Calculated properties

[GGA-PBEsol] ordered Cd0.5Zn0.5F2 (Cmmm), [100] axis strained uniaxially by -2%: mean electronic dielectric constant ε_∞ = 2.619, long-wavelength refractive index n_∞ averaged over polarisation directions = 1.618
[GGA-PBE] CuAu-ordered GaAlAs2 (P-4m2), -1% biaxial strain in the (001) plane (remark: doubtful): mean electronic dielectric constant ε_∞ = 11.87, long-wavelength refractive index n_∞ averaged over polarisation directions = 3.446